Computed values

Crystal  Space group  Case  Method  Result
Pt5Au  P4/mmm  Al substituting for Pt (site 3 of 3), 1 in 20  r2SCAN  a-axis length 2.803 Å; lattice parameter c 11.89 Å; ⟨d_NN⟩ (dopant site, 12-fold coordination) 2.749 Å; lattice volume change on a per-atom basis -0.510 %
rhombohedral MoB2  -  Fe dopant on a Mo site (Fe_Mo), 1 in 8  r2SCAN  a-axis length 2.996 Å; lattice parameter c 20.73 Å; ⟨d_NN⟩ (dopant site, 10-fold coordination) 2.308 Å; lattice volume change on a per-atom basis -1.824 %
Si8C7Ge  F-43m  -  r2SCAN  a-axis length 9.031 Å
Ag5Cu  P-3m1  Li dopant on a Cu site (Li_Cu), 1 in 4  r2SCAN  a-axis length 2.882 Å; lattice parameter c 13.75 Å; ⟨d_NN⟩ (dopant site, 12-fold coordination) 2.791 Å; lattice volume change on a per-atom basis 0.579 %
Ti8Ta2Rh  P-1  -  r2SCAN  a-axis length 4.530 Å; b-axis length 5.362 Å; lattice parameter c 7.956 Å
ordered MgIn0.5Al1.5O4  C2/m  Sc dopant on an Al site (Sc_Al) (4-fold site), 1 in 6  r2SCAN  a-axis length 10.21 Å; b-axis length 5.841 Å; lattice parameter c 5.987 Å; ⟨d_NN⟩ (dopant site, 4-fold coordination) 1.975 Å; lattice volume change on a per-atom basis 3.333 %
Ba2Ag  Pnma  -  r2SCAN  a-axis length 6.967 Å; b-axis length 4.898 Å; lattice parameter c 16.64 Å; theoretical density 4.475 g cm⁻³; average nearest-neighbor distance ⟨d_NN⟩ 3.298 Å; shortest interatomic distance 2.979 Å
Ti3InN  Cmmm  -  r2SCAN  a-axis length 8.446 Å; b-axis length 11.71 Å; lattice parameter c 3.089 Å
A15 W  -  substitutional Mg impurity (Mg_W) (12-fold site), 1 in 32  r2SCAN  a-axis length 5.052 Å; ⟨d_NN⟩ (dopant site, 12-fold coordination) 2.833 Å; lattice volume change on a per-atom basis -0.112 %
L12 Fe3Ga  Pm-3m  Si dopant on a Ga site (Si_Ga), 1 in 8  r2SCAN  a-axis length 3.632 Å; ⟨d_NN⟩ (dopant site, 12-fold coordination) 2.546 Å; lattice volume change on a per-atom basis -0.746 %
Ba2ZrPdO6  Fm-3m  Ti dopant on a Zr site (Ti_Zr), 1 in 4  r2SCAN  a-axis length 8.148 Å; ⟨d_NN⟩ (dopant site, 6-fold coordination) 2.003 Å; lattice volume change on a per-atom basis -1.555 %
Cu3Au-type VIr3  -  Sb dopant on a vanadium site (Sb_V), 1 in 8  r2SCAN  a-axis length 3.828 Å; ⟨d_NN⟩ (dopant site, 12-fold coordination) 2.780 Å; lattice volume change on a per-atom basis 1.494 %